Simulation summary

At the r²SCAN+rVV10 level, AgAuGa2Te2Se2 (C2) shows a density of 6.58 g/cm³, an energy above competing phases of 78 meV/atom and a cohesive energy of 3.26 eV/atom.

According to DFT (LDA), TaPdPt2 (Pmmn) has a density of 18.88 g/cm³, an energy above competing phases of -31 meV/atom and a states at Fermi level of 0.43 per eV per atom.

At the r²SCAN+rVV10 level, Sc3SbN2 (P63/mmc) shows a density of 5.32 g/cm³, an energy above competing phases of 149 meV/atom, a cohesive energy of 5.90 eV/atom and a states at Fermi level of 0.40 per eV per atom.

At the r²SCAN+rVV10 level, Cs3AlTe3 (P21/c) shows a density of 4.33 g/cm³, an energy above competing phases of -68 meV/atom and a cohesive energy of 3.12 eV/atom.

At the DFT-r2SCAN level, La5Si3 (P63/mcm) shows a density of 5.36 g/cm³, an energy above competing phases of 31 meV/atom, a cohesive energy of 4.85 eV/atom and a states at Fermi level of 0.69 per eV per atom. In the lab, La5Si3 (I4/mcm) shows a density of 5.828 g/cm³ (X-ray).

At the DFT-r2SCAN level, Ti7TaN8 (Fm-3m) shows a density of 6.76 g/cm³, an energy above competing phases of 30 meV/atom, a cohesive energy of 6.78 eV/atom and a states at Fermi level of 0.39 per eV per atom.

According to r²SCAN+rVV10, ZrSnI6 (P-31c) has a density of 4.89 g/cm³, an energy above competing phases of -16 meV/atom and a cohesive energy of 3.12 eV/atom.

At the r²SCAN+rVV10 level, BaLaGaO4 (P212121) shows a density of 6.39 g/cm³, an energy above competing phases of -22 meV/atom and a cohesive energy of 6.01 eV/atom.

According to r²SCAN+rVV10, PbGa2I6 (R3) has a density of 5.06 g/cm³, an energy above competing phases of -28 meV/atom and a cohesive energy of 2.59 eV/atom.

According to r²SCAN+rVV10, BeNi7C32O32 (R3) has a density of 1.92 g/cm³, an energy above competing phases of 470 meV/atom and a cohesive energy of 5.84 eV/atom.

According to DFT-r2SCAN, Ta4MoFe (P4/mmm) has a density of 14.80 g/cm³, an energy above competing phases of 17 meV/atom, a cohesive energy of 7.12 eV/atom and a states at Fermi level of 0.57 per eV per atom.

According to r²SCAN+rVV10, Mo2SeS3 (P3m1) has a density of 5.44 g/cm³, an energy above competing phases of 7 meV/atom and a cohesive energy of 4.91 eV/atom.

According to DFT-r2SCAN, BaSnGeO5 (C2/c) has a density of 5.88 g/cm³ and a cohesive energy of 5.17 eV/atom.

According to DFT-r2SCAN, FeGaGe (Fddd) has a density of 7.53 g/cm³, an energy above competing phases of 106 meV/atom, a cohesive energy of 3.76 eV/atom and a states at Fermi level of 0.48 per eV per atom.

At the r²SCAN+rVV10 level, BaBe(PO4)F (Cc) shows a density of 4.41 g/cm³, an energy above competing phases of -28 meV/atom and a cohesive energy of 5.96 eV/atom. In the lab, BaBe(PO4)F (babefphite, P1) shows a density of 4.31 g/cm³ (measured specific gravity, natural mineral).

At the DFT-r2SCAN level, Y5Ge3 (P63/mcm) shows a density of 5.46 g/cm³, an energy above competing phases of -41 meV/atom, a cohesive energy of 4.96 eV/atom and a states at Fermi level of 0.49 per eV per atom. When Y5Ge3 (P63/mcm) is measured, the density is 5.4 g/cm³ (hexagonal).